crystal  space group  theory  V/N [Å³/atom]
ordered In0.25Ga0.25Al0.5N  P-42m  WC  12